## Sc2In3N5 (R3m)
LDA results
orientationally averaged effective hole mass (harmonic average): 0.472 mₑ

## RbMg₄Bi₃ (P4/mmm), neutral Rb vacancy, 32 atoms/cell
optB86b-vdW results
theoretical largest gap near E_F: 0.574 eV
theoretical occupied-unoccupied gap: 0.000 eV

## NaPb₂O₆I (P2₁/c), S dopant on an O site (site 3 of 3), sublattice concentration 1/24
HSE06 results
substitution energy: 2.38 eV

## Pb2Si7Ge (Cm)
PBEsol results
theoretical E_g: 0.00 eV

## HfTi2N2 (Immm), (100) surface, 6.2 Å film
r²SCAN+D3(BJ)-ATM+SOC results
density of states N(E) averaged over approximately E_F ± 0.2 eV: 0.626 states/eV per atom

## Ti₃AgTe₆ (112̄0) surface (R3̄), 9.8 Å slab
HSE12s results
density of states N(E) averaged over approximately E_F ± 0.2 eV: 0.287 states/eV per atom

## Sr₂Ru₃O₈ (C2/m)
MACE-MPA-0 (machine-learned potential) results
remark: without LO-TO splitting
top zone-centre optical mode: 478 cm⁻¹

## Al₂SSe₂ (I4₁md)
rev-vdW-DF2 results
theoretical largest gap near E_F: 2.537 eV
theoretical occupied-unoccupied gap: 2.537 eV

## ScHfSn (P4/nmm)
PET-OMat-S (machine-learned potential) results
remark: without LO-TO splitting
top zone-centre optical mode: 200 cm⁻¹

## Sc₂PTe₂ (R3̄m)
HSE06+D3(BJ) results
theoretical E_g: 0.00 eV

## RbSnCl₂I (001) surface (P2₁/m), 8.2 Å slab
LDA results
E_vac − E_CBM: 3.20 eV

## hexagonal ScRuSi (101̄0) surface, 11.9 Å slab
PBEsol results
density of states N(E) averaged over approximately E_F ± 0.2 eV: 0.522 states/eV per atom

## In₃AsS₃ (010) surface (Cm), 4.0 Å slab
HSE06 results
remark: doubtful
VBM depth below vacuum: 6.31 eV

## Mg₄Au₂In (101̄1) surface (R3̄m), 11.9 Å slab
HSE06 results
theoretical E_g: 0.00 eV

## Ba₂SrCl₆ (P6̄2m), S dopant on a Cl site (12-fold site), with 8.33% sulfur
HSE06 results
lattice parameter a: 8.087 angstrom
lattice parameter c: 4.511 angstrom
average bond length at the dopant site (12 nearest neighbors): 3.413 angstrom
ΔV_atom/V_atom: 0.700 %

## LaAg₂Al₂ (100) surface (P4/nmm), 13.2 Å slab
GAM results
density of states N(E) averaged over approximately E_F ± 0.2 eV: 0.803 states/eV per atom